At the r2SCAN+rVV10 and r2SCAN level, orthorhombic Cs₃SbS₄ (space group Pnma) shows a strongest infrared line wavenumber of 380 1/cm, an intensity of the strongest IR band of 290 km/mol, a total integrated IR intensity of 1395 km/mol and a maximum polar-mode LO frequency ω_LO of 400 1/cm.

At the r²SCAN level, hexagonal Dy(OH)₃ shows a strongest infrared line wavenumber of 148 1/cm, an intensity of the strongest IR band of 1320 km/mol, a total integrated IR intensity of 2994 km/mol and a maximum polar-mode LO frequency ω_LO of 3803 1/cm.

At the r2SCAN+U and HSE06 level, triclinic NaFe₂(HPO₄)(PO₄) (space group P1̄) shows a strongest infrared line wavenumber of 2975 1/cm, an intensity of the strongest IR band of 3214 km/mol, a total integrated IR intensity of 11202 km/mol and a maximum polar-mode LO frequency ω_LO of 3035 1/cm.

At the r²SCAN level, RbBS3 (space group P21/c) shows a strongest infrared line wavenumber of 610 1/cm, an intensity of the strongest IR band of 411 km/mol, a total integrated IR intensity of 928 km/mol and a maximum polar-mode LO frequency ω_LO of 751 1/cm.

At the r2SCAN+U and HSE06 level, orthorhombic In₂MoSbO₈ (space group Cmmm) shows a strongest infrared line wavenumber of 368 1/cm, an intensity of the strongest IR band of 4192 km/mol, a total integrated IR intensity of 12863 km/mol and a maximum polar-mode LO frequency ω_LO of 833 1/cm.

At the r2SCAN+rVV10 and r2SCAN level, HfSe2 (space group R-3m) shows a strongest infrared line wavenumber of 101 1/cm, an intensity of the strongest IR band of 1095 km/mol, a total integrated IR intensity of 1131 km/mol and a maximum polar-mode LO frequency ω_LO of 231 1/cm.

At the r²SCAN level, orthorhombic CdBe₂Se₃ (space group Fdd2) shows a strongest infrared line wavenumber of 439 1/cm, an intensity of the strongest IR band of 418 km/mol, a total integrated IR intensity of 2589 km/mol and a maximum polar-mode LO frequency ω_LO of 536 1/cm.

According to r2SCAN+rVV10 and r2SCAN, Mg4Te3Se (space group R3m) has a strongest infrared line wavenumber of 252 1/cm, an intensity of the strongest IR band of 999 km/mol, a total integrated IR intensity of 2140 km/mol and a maximum polar-mode LO frequency ω_LO of 320 1/cm.

At the r²SCAN level, monoclinic AlPO₄ (space group P2₁) shows a strongest infrared line wavenumber of 1107 1/cm, an intensity of the strongest IR band of 1046 km/mol, a total integrated IR intensity of 4523 km/mol and a maximum polar-mode LO frequency ω_LO of 1282 1/cm.

At the PBEsol+U level, ilmenite-type NiMnO₃ (space group R3̄) shows a strongest infrared line wavenumber of 519 1/cm, an intensity of the strongest IR band of 2141 km/mol, a total integrated IR intensity of 3668 km/mol and a maximum polar-mode LO frequency ω_LO of 683 1/cm.

According to r²SCAN, YZnSbO (space group P4/nmm) has a strongest infrared line wavenumber of 330 1/cm, an intensity of the strongest IR band of 1662 km/mol, a total integrated IR intensity of 3540 km/mol and a maximum polar-mode LO frequency ω_LO of 521 1/cm.

At the r²SCAN level, TaBO4 (space group I41/amd) shows a strongest infrared line wavenumber of 830 1/cm, an intensity of the strongest IR band of 3198 km/mol, a total integrated IR intensity of 7988 km/mol and a maximum polar-mode LO frequency ω_LO of 1164 1/cm.

According to r²SCAN, orthorhombic ZnSiO₃ pyroxene has a strongest infrared line wavenumber of 896 1/cm, an intensity of the strongest IR band of 721 km/mol, a total integrated IR intensity of 3463 km/mol and a maximum polar-mode LO frequency ω_LO of 1137 1/cm.

At the r2SCAN+U and HSE06 level, monoclinic V₂(SO₄)₃ (space group C2/c) shows a strongest infrared line wavenumber of 1017 1/cm, an intensity of the strongest IR band of 2490 km/mol, a total integrated IR intensity of 17615 km/mol and a maximum polar-mode LO frequency ω_LO of 1376 1/cm.

According to r2SCAN+U and HSE06, Gd5Mo2O12 (space group P1) has a strongest infrared line wavenumber of 284 1/cm, an intensity of the strongest IR band of 2737 km/mol, a total integrated IR intensity of 18026 km/mol and a maximum polar-mode LO frequency ω_LO of 768 1/cm.

At the r2SCAN+U and HSE06 level, rhombohedral SrCrSn(PO₄)₃ (space group R3̄) shows a strongest infrared line wavenumber of 1030 1/cm, an intensity of the strongest IR band of 2794 km/mol, a total integrated IR intensity of 15129 km/mol and a maximum polar-mode LO frequency ω_LO of 1247 1/cm.

At the r²SCAN level, BaAl2O(BO3)2 (space group R32) shows a strongest infrared line wavenumber of 1283 1/cm, an intensity of the strongest IR band of 5189 km/mol, a total integrated IR intensity of 9351 km/mol and a maximum polar-mode LO frequency ω_LO of 1407 1/cm.

According to r²SCAN, nabimusaite (KCa₁₂Si₄O₁₈(SO₄)₂F) has a strongest infrared line wavenumber of 951 1/cm, an intensity of the strongest IR band of 4060 km/mol, a total integrated IR intensity of 27594 km/mol and a maximum polar-mode LO frequency ω_LO of 1169 1/cm.

According to r²SCAN, Ba2AgCuTe2F2 (space group P-4m2) has a strongest infrared line wavenumber of 245 1/cm, an intensity of the strongest IR band of 664 km/mol, a total integrated IR intensity of 1803 km/mol and a maximum polar-mode LO frequency ω_LO of 319 1/cm.

According to r²SCAN, triclinic KGaAs₂O₇ (space group P1̄) has a strongest infrared line wavenumber of 881 1/cm, an intensity of the strongest IR band of 896 km/mol, a total integrated IR intensity of 5900 km/mol and a maximum polar-mode LO frequency ω_LO of 975 1/cm.

At the r²SCAN level, orthorhombic LiAsF₆·H₂O (space group Imma) shows a strongest infrared line wavenumber of 630 1/cm, an intensity of the strongest IR band of 660 km/mol, a total integrated IR intensity of 3525 km/mol and a maximum polar-mode LO frequency ω_LO of 3751 1/cm.

At the r²SCAN level, tetragonal Ca₄Al₆WO₁₆ (space group I4̄) shows a strongest infrared line wavenumber of 846 1/cm, an intensity of the strongest IR band of 3250 km/mol, a total integrated IR intensity of 16232 km/mol and a maximum polar-mode LO frequency ω_LO of 976 1/cm.

At the r²SCAN level, hexagonal La₃WO₆Cl₃ (space group P6₃/m) shows a strongest infrared line wavenumber of 322 1/cm, an intensity of the strongest IR band of 2602 km/mol, a total integrated IR intensity of 9984 km/mol and a maximum polar-mode LO frequency ω_LO of 657 1/cm.

At the r2SCAN+rVV10 and r2SCAN level, rhombohedral TlErTe₂ (space group R3̄m) shows a strongest infrared line wavenumber of 106 1/cm, an intensity of the strongest IR band of 494 km/mol, a total integrated IR intensity of 744 km/mol and a maximum polar-mode LO frequency ω_LO of 161 1/cm.